Computed values

single Sr atom on freestanding pristine monolayer 1H-MoS₂ by HSE06+rVV10 on r2SCAN+rVV10 geometries (remark: not checked against measurements; assumes that the spin changes freely) => barrier to pass through the sheet from its deepest site 8.39 eV